InWO in P-3 | r2SCAN | heat of formation: -0.92 eV atom⁻¹
Lu2TaMnC3 in Cm | r2SCAN | heat of formation: -0.51 eV atom⁻¹
Al₆ON₃ in P3m1 | r2SCAN | heat of formation: -1.27 eV atom⁻¹
FeCoAl4 in C2/m | r2SCAN | heat of formation: -0.33 eV atom⁻¹
Ir₂CoNiO₆ in Pmn2₁ | r²SCAN+U | heat of formation: -0.98 eV atom⁻¹
CrZn₂S₄ in C2/m | r²SCAN+rVV10 | heat of formation: -0.78 eV atom⁻¹
NiLiN in P6̄m2 | PBEsol | heat of formation: -0.06 eV atom⁻¹
La₂Sr₃As₄ in R3 | r2SCAN | heat of formation: -1.50 eV atom⁻¹
CuAgF₃ in Pnma | r²SCAN+rVV10 | heat of formation: -1.60 eV atom⁻¹
MnCu₂GeO₄ in Pmn2₁ | r²SCAN+U | heat of formation: -1.37 eV atom⁻¹
TaBF8 in P21 | r²SCAN+rVV10 | heat of formation: -3.30 eV atom⁻¹
Ta2O5(CO2) in P21/c | r²SCAN+rVV10 | heat of formation: -2.57 eV atom⁻¹